rev-vdW-DF2 run on (110) face of bare copper, ordered monolayer of the phosphonic acid C8H19O3P (R-PO(OH)2 → RPO3H* + ½ H2, R = octyl), 4.46 molecules per nm², 2 per cell (remark: this kind of calculation missed its lab check; such tilts were far too large) finished: mean tilt angle θ of the tails relative to the surface normal = 42 deg
r2SCAN on HSE06 geometries run on 4H-CSi (#186), complex formed by aluminum at the silicon position and vanadium at the silicon position, 4H polytype, charge -1, spin 1/2, on the hexagonal site of Si and the quasi-cubic site of Si, about Cs symmetry, nucleus: V with 4 C at 1.92 to 1.98 Å, part of the defect and with the most spin (remark: not checked against measurements) finished: quadrupole coupling constant e²qQ/h for ⁵¹V = -5.08 MHz
RPBE//rev-vdW-DF2 run on elementary step AlH3(N(CH3)3)(ads) → AlH2(N(CH3)3)(ads) + H(ads) on Ru(0001) bearing an O precoverage of 9.8 nm⁻², 1.02 nm² cell (remark: it may split as it lands; the layer rearranges into a higher form than its reference, and a lower one may exist) finished: activation energy from the adsorbed reactant = 0.51 eV
DFT-HSE06 run on rhombohedral perovskite AlLaO3, magnesium–silicon complex (Mg_{Al}–Si_{Al}), in its lowest form at each charge (remark: rough, as the host's stress is far from linear; not checked against measurements) finished: pressure coefficient of the (+1/0) transition level relative to the valence band maximum = -5 meV/GPa, pressure coefficient of the energy separation from the (+1/0) level up to the CBM = -4 meV/GPa
TASK run on oxygen vacancy near the HfO2/GaN(0001) interface, 3.7 Å into the amorphous HfO2 from interface 1, the Ga face, (0001), of GaN against HfO2, at a site bonded to 3 Hf (remark: one site in one model; includes a wider rearrangement of the stack; not converged with the cell's size; a lower structure may be missing; the same calculation in HSE06 missed its lab check) finished: U_eff (q = +1) = 0.20 eV
transition-state theory with Eckart tunneling on ωB97M-V//ωB97X-D3(BJ) run on gas-phase protolysis of the niobium complex Nb(N(CH3)2)5 by CH3OH to give Nb(N(CH3)2)4(CH3O) + HN(CH3)2 (remark: this method missed its lab check on rates; overstated, as the saddle lies below the reactants) finished: log10 of the per-collision reaction probability at 100 °C in the high-pressure limit = -5.2, log10 of the per-collision reaction probability at 200 °C in the high-pressure limit = -5.4, log10 of the per-collision reaction probability at 300 °C in the high-pressure limit = -5.6, log10 of the per-collision reaction probability at 400 °C in the high-pressure limit = -5.6
DFT-r2SCAN run on hexagonal La2O3, bismuth at the lanthanum position (Bi_{La}), net spin 0 μB at charge 0 and 1 μB at charge -1, in a metastable form at charge 0 (remark: one charge is never the lowest (negative U); from an extrapolated curve; such barriers missed their lab check, and real ones can be far lower) finished: classical electron trapping barrier from configuration-coordinate potential energy curves, defect charge 0 before capture = 0.03 eV, Marcus barrier height for electron trapping at the defect with charge 0 = 0.03 eV
r2SCAN+rVV10 run on one Co adatom at the triangular-microfaceted B step of the Ag(111) surface (remark: this method missed its lab check on barriers) finished: hopping activation energy on the upper side of the step, on the terrace = 0.057 eV, hop barrier for an adatom attached at the step's foot, moving along the step = 0.345 eV, step-edge crossing barrier for a downward hop, referenced to the adatom at the upper edge = 0.492 eV, Ehrlich–Schwoebel barrier for hopping (step-descent saddle energy minus terrace saddle energy) = 0.432 eV, step-down diffusion barrier via atomic exchange, relative to the upper-edge site = 0.087 eV, Ehrlich–Schwoebel barrier for exchange (step-descent saddle energy minus terrace saddle energy) = 0.027 eV
LAK on r2SCAN geometries run on amorphous In-Ga oxide (In:Ga = 1:5), O atom (bonded to 1 In and 2 Ga; 2.82 Å from the defect) at an O vacancy (charge 0; the missing O was bonded to 1 In and 2 Ga; nearest metals In at 1.4 Å, Ga at 1.5 Å, Ga at 2.5 Å, In at 3.4 Å and Ga at 3.6 Å) (remark: such values missed their lab check; a learned potential made the glass) finished: ¹⁷O quadrupolar coupling constant C_Q = 4.65 MHz
TASK run on an N dangling bond (backed by two Si) with added F near the interface of Si3N4 on the polar faces of Al0.25Ga0.75N, 3.3 Å into the amorphous Si3N4 from interface 1, the metal face, (0001), of Al0.25Ga0.75N against Si3N4 (remark: one site in one model; shallow levels aren't counted; a lower structure may be missing; the passivant doesn't stay bonded at the defect; the defect moves or rebonds away from this site; a nearby site is lower; a lower state of another sort isn't counted) finished: energetically favoured charge state with EF at the top of the Al0.25Ga0.75N valence band = 0.00 e, q(EF = E_CBM), Al0.25Ga0.75N = -2 e
DFT-r2SCAN run on an extra Ag atom in amorphous Al2O3, charge +2, mean over cells' lowest sites (remark: this method missed its lab check; a learned potential made the glass) finished: distance from Ag to its nearest neighbor = 2.12 Å
harmonic transition-state theory on r2SCAN+rVV10//rev-vdW-DF2 run on reaction Ni(EtCp)2* → Ni(cyclo[C(CHCH3)CHCHCHCH])(EtCp)* + H* on Ni/Si-terminated NiSi(111) precovered with 7.8 Ni per nm², 1.54 nm² cell (remark: the same calculation in rev-vdW-DF2 missed its lab check on clean surfaces' barriers; an adsorbate's ring lies on the surface, and has nearly left its metal; may be too fast, as any rise to the separated fragments isn't counted) finished: log10 of the forward rate constant in s⁻¹ at 200 °C = 3.5, log10 of the forward rate constant in s⁻¹ at 300 °C = 5.3, log10 of the forward rate constant in s⁻¹ at 400 °C = 6.5
DFT-HSE06 run on missing oxygen atom near the interface of o-Hf0.5Zr0.5O2(100) on a-Al2O3, 0.1 Å into the amorphous Al2O3 from interface 2, at a site bonded to 2 Al + 1 Hf + 1 Zr (remark: one site in one model; the glass itself may hold the carrier; a broken-symmetry spin state; this method missed its lab check) finished: trap level Et(-1/-2) referenced to EV of orthorhombic Hf0.5Zr0.5O2 = 5.32 eV, ε(-1/-2) below the CBM of orthorhombic Hf0.5Zr0.5O2 = 0.25 eV, ε(-1/-2) − E_VBM, a-Al2O3 = 4.85 eV, trap level (-1/-2) below EC of a-Al2O3 = 0.59 eV
DFT-PBEsol run on amorphous InGaZnO4 with 6.9 OH per nm², band of the Si-H stretch of SiH2 bonded to N and O (the higher in wavenumber of 2 such; one mode per cell) at the reacting site before the step O-H* + O-SiH2(NHtBu)* → (O)2SiH2* + tBuNH2 (earlier: SiH2(NHtBu)2 binds at O-H and loses NHtBu as tBuNH2), 1.2 nm² cell (remark: one small patch, and a learned potential made the glass) finished: mean internuclear distance r of the bonds taking part in the stretch = 1.492 Å
G0W0@ωB97X-D3(BJ)//ωB97X-D3(BJ) run on gaseous MoMe2, name: dimethylmolybdenum (remark: not checked against measurements) finished: vertical ionization energy from occupied level 1 (counted from the HOMO, degenerate levels as one) = 7.6 eV, vertical ionization energy from occupied level 2 (counted from the HOMO, degenerate levels as one) = 7.9 eV, vertical ionization energy from occupied level 3 (counted from the HOMO, degenerate levels as one) = 8.2 eV, vertical ionization energy from occupied level 4 (counted from the HOMO, degenerate levels as one) = 9.5 eV, vertical ionization energy from occupied level 5 (counted from the HOMO, degenerate levels as one) = 9.8 eV, vertical ionization energy from occupied level 6 (counted from the HOMO, degenerate levels as one) = 9.9 eV
r2SCAN+rVV10//rev-vdW-DF2 run on reaction 2 Ni(CH2CHCH2)Cp(g) + 7 [Al(CH3)2Cl]2(g) + 17/2 H2(g) → Ni2Al3(s) + 2 Al(CH2CHCH2)(CH3)2(g) + 2 AlCp(g) + 7 Al(CH3)Cl2(g) + 17 CH4(g) (remark: this method missed its lab check, putting depositions too far uphill) finished: ZPE-uncorrected reaction energy (electronic energies only) = -3.31 eV, thermodynamic driving force as ΔG of reaction at 200 °C, each gas at 1 bar = -9.12 eV, thermodynamic driving force as ΔG of reaction at 300 °C, each gas at 1 bar = -10.50 eV, thermodynamic driving force as ΔG of reaction at 400 °C, each gas at 1 bar = -11.81 eV